First-principles data

When gaseous LaI2 (name: lanthanum diiodide) is calculated with CCSD(T)//ωB97X-D3(BJ), the vertical IP is 5.88 eV.
When polar orthorhombic (Pca21) HfO2 with Ti on 6.25% of the cation sites (film orientation (111), biaxial strain -1%, one Hf30Ti2O64 SQS, switching path: uniform, polar ↔ spacer layer swap) is calculated with r2SCAN (remark: the same calculation in r2SCAN+rVV10 missed its lab check; real films switch at far lower fields), the intrinsic switching field from the maximum slope of the energy path, forward is 10.0 MV/cm and the E_c (intrinsic, max. path slope, backward) is 10.0 MV/cm.